formula	system	method	remark	anisotropic ¹⁸³W hyperfine coupling constant b (A∥ = a + 2b) [MHz]
monoclinic HfO₂	tungsten-on-hafnium substitution adjacent to a sulfur-on-oxygen substitution (W_Hf–S_O), charge +1, spin 1/2, on the O site with 4 Hf at a mean 2.20 Å, about C1 symmetry, nucleus: W with 6 O at 1.86 to 2.37 Å and 1 S at 2.27 Å, part of the defect and with the most spin	HSE06 hybrid DFT	transition-metal guests' couplings missed their lab check; the orbital term is left out, and may be large; the isotropic part lacks core polarization; in a test radical the isotropic part was over 25% off the all-electron value	33.9